DFT results

* Ni(cyclo[C(CHCH3)CHCHCHCH]) adsorbed on Al/Ni-terminated NiAl(110): rev-vdW-DF2 shortest bond from adsorbate Ni to surface Ni 2.35 Å, closest Ni(ads)–Al(surf) contact 2.42 Å, closest C(ads)–Al(surf) contact 2.11 Å, maximum C–C bond distance in the adsorbate 1.53 Å, maximum Ni–C bond distance in the adsorbate 2.21 Å
* Ni(111) with adsorbed NiI: rev-vdW-DF2 shortest bond from adsorbate Ni to surface Ni 2.29 Å, closest I(ads)–Ni(surf) contact 2.60 Å, internal Ni-I bond length of the adsorbate 2.54 Å